Computed values

In2GaN2As (space group P3m1, trigonal)
functional: GGA-PBEsol
elastic Debye temperature: 293.9 K

TaZr2 (space group P6/mmm, hexagonal)
functional: GGA-PBEsol
elastic Debye temperature: 238.3 K